Calculated properties

Crystal  Symmetry  System  Theory  Remark  Result
reaction Rh(acac)(cod)* → Rh(cyclo[CCH2CH2CHCHCH2CH2CH])(acac)* + H* on Rh(211) precovered with 1.1 acac per nm²  -  1.78 nm² cell, acac: acetylacetonate, cod: 1,5-cyclooctadiene  harmonic transition-state theory on rev-vdW-DF2  this method missed its lab check on clean surfaces' barriers; may be too fast, as any rise to the separated fragments isn't counted  decadic logarithm of the forward rate coefficient in s⁻¹ at 200 °C 11.1; decadic logarithm of the forward rate coefficient in s⁻¹ at 300 °C 11.4; decadic logarithm of the forward rate coefficient in s⁻¹ at 400 °C 11.7; log10 of the reactive sticking coefficient at 300 °C, neglecting site blocking by the layer 0.0
aqueous oxalic acid attack breaking the Ga-O bond of Ga(OH)2(H2O)-OGa(OH)2(H2O) (Ga2O3 cluster model)  -  3 extra explicit H2O, [etchant] = 1 M, incoming ligand coordinates to the metal first  ωB97M-V/C-PCM//B3LYP-D4  this method missed its lab check; no saddle was found, so a constrained structure stands in for it; includes the metal's uptake of water; the metal may hold too few waters; forms with a further bridge, which can be much lower, were left out  Gibbs free energy of TS2 (Ga–O bond formation) relative to the separated reactants at 25 °C -37.3 kJ mol⁻¹
p(2×1)-O/W(110) (0.5 ML, threefold hollow)  -  N atom (in C6H18HfN3; bonded to 2 C and Hf; one of 2 alike) of the adsorbed product of the step Hf(NMe2)4 → Hf(NMe2)3* + NMe2*, surface concentration Γ = 0.88 nm⁻²  RPBE ΔSCF on r²SCAN+rVV10 geometries  not checked against measurements; the product may have lower forms; the hole is probably overscreened in this small cell  N 1s CLS (reference: N bonded to 2 C and Hf in gaseous Hf(NMe2)4, adsorbate-free surface WF added) 0.03 eV
ordered In0.25Al0.75P  P-43m  Cu-on-Al substitution, ordered phase of the alloy  r²SCAN with HSE06 band edges + a polaron self-interaction correction  less sure for a partly filled d or f shell; the host's gap may be too narrow; this method missed its lab check  (2−/−) charge transition level above the VBM 1.47 eV; (2−/−) charge transition level below the CBM 0.94 eV
Ge  -  Cu on a lattice site, at the measured lattice, charge -1, spin 1, about C3v symmetry, nucleus: Cu with 4 Ge at 2.31 to 2.35 Å, part of the defect and with the most spin  r²SCAN on HSE06 geometries  transition-metal guests' couplings missed their lab check; the ground state is unsure; probably depends on the cell's size; sensitive to the k-mesh; much of the isotropic part may be the PAW potential's error; rough, as it's sensitive to the k-mesh; the orbital term is left out, and may be large  A_iso(⁶³Cu) -34.6 MHz
diamond (C)  -  Ge–vacancy pair, charge +1, spin 1/2, about C2h symmetry, nucleus: C with 4 C at 1.53 to 1.56 Å, 1.53 Å from the atom with the most spin, mean of 2 alike  r²SCAN on HSE06 geometries  in a test radical the isotropic part was over 25% off the all-electron value  isotropic ¹³C hyperfine coupling constant -7.87 MHz; ¹³C anisotropic hyperfine parameter b (A∥ = a + 2b) 0.80 MHz
SnO2 model cluster Sn(OH)F2-OSn(OH)3 at the first transition state of its tin–oxygen bond cleavage by HCl in aqueous medium  -  3 further explicit waters, etchant at 1 mol/L, its parts already together, a path on which the metal first binds the new group; at this point: Sn-Cl forms  B3LYP-D4/C-PCM  -  length of the Sn–O bond to the leaving group 2.113 angstrom; modulus of the imaginary frequency ωi 77 1/cm; incipient Sn–Cl bond length 3.369 angstrom; angle θ between the incipient bond and the bond to the leaving group (LG) 69 deg
GaInZnO4  R3m  Sr-on-In substitution, modeled as ordered, q = -1 defects at 1E20/cm³, no phonon scattering by electrons or holes  r²SCAN + T-matrix and Boltzmann transport  this method missed its lab check on dopants that give free carriers; the defect's scattering is probably a little low; the real, disordered material conducts heat much less well  mean phonon-defect scattering rate at 0.5 THz (force-constant perturbation only) 0.0063 ns⁻¹; mean phonon-defect scattering rate at 1 THz (force-constant perturbation only) 0.099 ns⁻¹; mean phonon-defect scattering rate at 1.5 THz (force-constant perturbation only) 1.3 ns⁻¹; mean phonon-defect scattering rate at 2 THz (force-constant perturbation only) 17 ns⁻¹; mean phonon-defect scattering rate at 3 THz (force-constant perturbation only) 29 ns⁻¹; mean phonon-defect scattering rate at 4 THz (force-constant perturbation only) 28 ns⁻¹
fluorinated monoclinic HfO2(-111), with 18.3 F per nm²  -  surface Hf atom (bonded to 4 F and O, and to 2 N of the adsorbate; 0.3 Å above the adsorbate-free surface's top heavy atom) beside intact adsorbed Sn(NMe2)4, coverage 0.76 per nm²  r²SCAN+rVV10  the surface is metastable, as it has a lower form; a bond of the surface opens  distance from Hf to its nearest bonded F neighbour 1.95 angstrom; length of the longest hafnium–fluorine bond 2.15 angstrom; bonded Hf–O distance 2.10 angstrom; minimum Hf–N bond distance to the adsorbed species 2.26 angstrom; longest Hf–N bond length to the adsorbate 2.38 angstrom
InP  -  Nb-on-In substitution, N↑ − N↓ equivalent to 0 μB at q = +2 and 1 μB at q = +1  r²SCAN  this method missed its lab check  (+/2+) charge transition level above the VBM 0.16 eV; (+/2+) charge transition level below the CBM 0.87 eV
F_O-doped MgZnO2 (Pmc21) at 3.12% site fraction, 1.3×10²¹ F/cm³  -  ordered alloy, periodic array of neutral dopants, site beside 2 Mg and 2 Zn, at the undoped r2SCAN lattice, site symmetry m, no spin-orbit coupling  TASK on r²SCAN geometries  the same calculation in HSE06 missed its lab check; another form is close in energy, and other methods may prefer it  optical bandgap increase with EF raised rigidly in the undoped host bands to give the same electron count 1.032 eV; optical effective mass of the undoped host in the rigid-band approximation at the same electron concentration 0.515 m_0; rigid-band unscreened plasma energy of the pristine host at equal electron density 1.88 eV
Ta  Im-3m  H_i at the ⟨100⟩ edge dislocation, slip vector ⟨100⟩ on (011), line sense along ⟨011⟩, one defect per 9.3 Å of dislocation length  RPBE on PBEsol geometries  the same calculation in r2SCAN missed its lab check  binding energy to the dislocation (positive = attractive) 0.27 eV
Sn on Ga's site with added H near the interface of amorphous HfO2 on amorphous InGaZnO4  -  2.4 Å into the amorphous InGaZnO4 from interface 2  HSE06  one site in one model; not checked against measurements  E_bind (> 0 if bound) relative to interstitial H 5.8 Å into amorphous InGaZnO4, EF at VBM (a-InGaZnO4) -0.32 eV; binding energy versus interstitial H 5.8 Å into amorphous InGaZnO4, positive if bound, EF at the center of the a-InGaZnO4 band gap -0.32 eV; binding energy versus interstitial H 5.8 Å into amorphous InGaZnO4, positive if bound, n-type limit with EF at the a-InGaZnO4 CBM -0.32 eV
Si-O bond scission in SiF3-OGa(OH)2(H2O) (Ga silicate cluster model) by aqueous F⁻  -  extra explicit waters: 3, etchant: 1 M, mechanism: associative  LC-ωPBE-D3(BJ)/SMD//B3LYP-D4  this method missed its lab check; includes the metal's uptake of water; the metal may hold too few waters; forms with a further bridge, which can be much lower, were left out  Gibbs free energy of the third intermediate (adduct) relative to the separated reactants at 25 °C -30.3 kJ mol⁻¹; free energy of the H-transfer transition state TS4 relative to the isolated reactants at 25 °C -24.6 kJ mol⁻¹; Gibbs free energy of the fourth intermediate (adduct) relative to the separated reactants at 25 °C -23.8 kJ mol⁻¹; free energy of TS5 (Si-O bond breaking) at 25 °C with respect to the separated reactants 2.2 kJ mol⁻¹; free energy of the product complex with respect to the isolated reactants at 25 °C -14.5 kJ mol⁻¹
ordered Hf0.5Zr0.5O2  Pc  missing O atom adjacent to a Sc-on-Hf substitution, polar orthorhombic phase, Hf and Zr in alternate (001) planes, charge 0, spin 1/2, on the O site with 2 Hf and 1 Zr at a mean 2.11 Å, about C1 symmetry, nucleus: O with 2 Hf at 2.02 to 2.20 Å and 1 Zr at 2.15 Å, 4.06 Å from the atom with the most spin  r²SCAN on HSE06 geometries  in a test radical the isotropic part was over 25% off the all-electron value  isotropic hyperfine parameter a for ¹⁷O -8.99 MHz; anisotropic ¹⁷O hyperfine coupling constant b (A∥ = a + 2b) -2.32 MHz
Ti2AlC  P63/mmc  P migration by the interstitial mechanism, at the highest saddle for diffusion within the (001) plane, P next to 3 Al and 2 Ti, host Al displaced off the lattice sites  r²SCAN  -  energy ħω of the lower of the two P modes transverse to the diffusion path (frozen lattice) 28 meV; ħω of P (stiffer of two modes perpendicular to the path, fixed host) 39 meV
amorphous ternary oxide containing gallium and zinc in a mole ratio of 5 to 1  -  O atom (neighbours Ga at 1.89 Å (which has 3 O), Ga at 1.98 Å (5 O), Ga at 2.06 Å (5 O); 3.02 Å from the defect) at an O vacancy (charge 0; the missing O was bonded to 3 Ga and 1 Zn; nearest metals Ga at 1.4 Å, Ga at 1.8 Å, Zn at 2.6 Å, Ga at 2.8 Å and Ga at 3.5 Å)  LAK with a full core hole on r²SCAN geometries  such values missed their lab check; a learned potential made the glass; includes a lasting rearrangement of the glass  defect-induced shift of the same atom's O K-edge onset -0.42 eV; shift in the center of gravity of the O K-edge absorption relative to the same atom without the defect -0.13 eV
reaction 31 NiCp(NO)(g) + 6 Si2Cl6(g) + 67/2 H2(g) → Ni31Si12(s) + 31 CpH(g) + 31 NO(g) + 36 HCl(g)  -  -  CCSD(T) with measured sublimation enthalpies and rev-vdW-DF2's formation energy of the solid  -  enthalpy of reaction at 298 K 29.09 eV
Si  -  interstitial Ni adjacent to Zn on a lattice site, charge -1, spin 1/2, about Cs symmetry, nucleus: Ni with 5 Si at 2.30 to 2.34 Å and 1 Zn at 2.38 Å, part of the defect and with the most spin  DD-PBE0 on HSE06 geometries  not checked against measurements  CQ(⁶¹Ni) -5.19 MHz
Pt(111) (clean surface)  -  ordered monolayer of the amine C12H27N (R-NH2 → RNH2*, R = dodecyl)  r²SCAN+rVV10 on rev-vdW-DF2 geometries  not checked against measurements; a small difference, which magnifies errors  differential reaction energy per molecule from 3.75 to 4.28 molecules/nm² (negative = favorable) -1.0 eV; differential reaction energy per molecule from 4.28 to 5.00 molecules/nm² (negative = favorable) -1.5 eV
adjacent Nb_W–F_Se complex in free-standing monolayer 2H-WSe2  -  -  rev-vdW-DF2  -  favored charge state with the Fermi energy at the gap centre 0.00 e
gas-phase protolysis Ru(EtCp)(dmpd) + HCOOH → Ru(HCOO)(dmpd) + EtCpH  -  EtCpH: 1-ethylcyclopentadiene, dmpd: 2,4-dimethylpentadienyl  ωB97X-D3(BJ)  -  d(Ru–O) of the new bond in the first product 2.13 angstrom; Mayer bond order of the first product's new ruthenium–oxygen bond 0.79; Hirshfeld charge of Ru in the first product 0.43 e; d(H–C) of the new bond in the second product 1.11 angstrom; Mayer bond order of the new H-C bond in the second product 0.92
amorphous ternary oxide containing gallium and zinc in a mole ratio of 1 to 1  -  O atom (neighbours Ga at 1.89 Å (which has 5 O), Ga at 1.91 Å (5 O), Zn at 2.09 Å (4 O), Zn at 2.32 Å (5 O); 3.71 Å from the defect) at an O vacancy (charge +2; the missing O was bonded to 1 Ga and 3 Zn; nearest metals Ga at 2.1 Å, Zn at 2.7 Å, Zn at 2.8 Å, Zn at 2.9 Å and Ga at 3.2 Å), 1 eV smearing, energy calibration from the experimental ZnO peak position  r²SCAN with a full core hole  such values missed their lab check; a learned potential made the glass; includes a lasting rearrangement of the glass  oxygen K-edge photoabsorption onset (defined by σ reaching 0.25 Mb) 532.40 eV; spectral centroid Ec of the oxygen K-edge absorption in the range 528 to 548 eV 538.47 eV; photon energy of the 1st of 2 absorption maxima at the oxygen K edge 534.7 eV; E_peak (O K-edge XAS, 2nd of 2 peaks) 539.9 eV
single Bi adatom on θ-TaN(0001), with a full layer of NH in the places of the next N  -  -  RPBE  the same calculation in r2SCAN+rVV10 missed its lab check on barriers; it may desorb before it hops; it has partly or wholly broken a bond of the surface; an idealized termination  Ed (hopping, easiest direction) 1.197 eV
otherwise clean Si(111)-2×2 with adatoms  -  reaction F* + H* → HF(g) (recombinative desorption) at an adatom and the nearest rest atom (Si-F and Ge-H), surface supercell of 1.54 nm²  rev-vdW-DF2//r²SCAN+rVV10  r2SCAN+rVV10 missed its lab check on barriers  forward activation energy 2.21 eV; reverse reaction barrier relative to the adsorbed product state 0.35 eV
prereaction complex for gas-phase formation of Hf(CH3O)2(NH2)2 and CH3OH from Hf(CH3O)3(NH2) and NH3 by protonolysis  -  singlet state  PBE0-D3(BJ)//ωB97X-D3(BJ)  not checked against measurements  enthalpy change from the free reactants at 298 K -56.6 kJ mol⁻¹
CH2CH2I on Cp-precovered Mo(110) (2.3 Cp/nm²)  -  A = 1.75 nm²  r²SCAN+rVV10//rev-vdW-DF2  the same calculation in rev-vdW-DF2 missed its lab check on clean surfaces; an adsorbed state may be short-lived  formation energy (gas-phase references: CH4, HI, H2) 0.78 eV
Ti  P6_3/mmc  one chlorine atom captured by a single vacancy  r²SCAN+rVV10 on rescaled r²SCAN geometries  not checked against measurements  log₁₀(N_vac/N_host) for a trapped Cl fraction of 0.5 at T = 100 °C -16.9; log₁₀(N_vac/N_host) for a trapped Cl fraction of 0.5 at T = 400 °C -9.9; log₁₀(N_vac/N_host) for a trapped Cl fraction of 0.5 at T = 800 °C -6.6
cubic SrTiO3 (Pm-3m) with Cl/(Cl+O) = 2.08% (1.0×10²¹ cm⁻³)  -  periodically repeated neutral dopants, lattice constants fixed at the undoped r2SCAN values, no SOC  TASK on r²SCAN geometries  the same calculation in HSE06 missed its lab check; forms that distort the whole host were lower  calculated dopant-induced band-gap change ΔEg between host-derived band edges 0.121 eV
the gas-phase dissociative ionization e⁻ + Zn(SMe)2 → Zn(SMe) + SMe⁺ (rearranged) + 2 e⁻  -  -  r²SCAN-D4//ωB97X-D3(BJ)  not checked against measurements  thermochemical threshold at 0 K 11.19 eV
Mo/o-Hf0.5Zr0.5O2/Mo stack in short circuit ((001)-oriented Pca2_1 film, (110)-oriented metal)  -  8 cation planes thick, ordered alloy, bcc Mo strained to fit the film, abrupt single-domain model, polarization counted from cubic fluorite, with Mg in place of all the outermost cations and 1 O removed for each outermost cation at its top interface, polarized toward the top interface  RPBE on r²SCAN+rVV10 geometries  not checked against measurements; the film became distorted at an interface  through-thickness electric field in the film (positive along P, negative against it) 4.0 MV/cm
amorphous ternary oxide containing gallium and zinc in a mole ratio of 2 to 1  -  O atom (bonded to 2 Ga and 1 Zn; 2.49 Å from the defect) at interstitial H (charge -1; as a hydroxyl; nearest metals Ga at 2.4 Å, Zn at 2.6 Å, Zn at 2.7 Å, Zn at 3.1 Å and Ga at 3.2 Å)  HSE06 on r²SCAN geometries  such values missed their lab check; a learned potential made the glass; metals trap two of the electrons; the sign means little, as η is near 1  ¹⁷O quadrupole coupling constant (C_Q) 5.30 MHz